| Formula | Symmetry | System | Method | Remark | E$_{form}$ [eV] |
|---|---|---|---|---|---|
| In$_{3}$GaTe$_{2}$Se$_{2}$ | Pm, no. 6 | neutral missing In atom (next to 1 Ga, 1 Se and 2 Te), pure-element reservoirs, 32-atom supercell | r2SCAN+D3(BJ)-ATM | - | 2.4 |
| Al8P7As | Amm2 | neutral As interstitial, 32-atom cell, from the pure elements | PBEsol | doubtful | 3.4 |
| Hf$_{6}$PtTe$_{2}$ | P31m, no. 157 | neutral Te on the Hf site (11-fold site), pure-element reservoirs, 27-atom supercell | r2SCAN | - | 1.2 |
| Hf$_{2}$ZrPd$_{9}$ | P4/mmm, no. 123 | neutral Zr on the Hf site, pure-element reservoirs, 24-atom supercell | PBEsol | - | 0.2 |